Simulation summary

Crystal; System; Method; Remark; Result
Si(100)-2×1 fully terminated by H–Si–Si–H dimers; reaction Si-H* + La(iPrCp)3 → Si-La(iPrCp)2* + iPrCpH (ligand exchange on a hydrogen-ended surface), 1.18 nm² supercell; RPBE//r2SCAN+rVV10; "not checked against measurements; crowded by its periodic images"; "E_act (adsorbed reactants → TS) 1.82 eV; ΔE‡ relative to separated reactants 2.28 eV; reverse activation energy relative to the adsorbed products 0.22 eV"
Ge(111) covered by 1 ML H (one per top Ge atom); etch step (*Ge)3GeCl + HF(g) → (*Ge)2GeClF + *GeH (HF breaking the Ge-Ge back bond), 1.25 nm² surface cell; r2SCAN+rVV10; this method missed its lab check on barriers; "E(TS) − E(adsorbed state) 2.15 eV; energy of the transition state relative to the isolated reactants 1.85 eV; reverse activation energy 1.35 eV"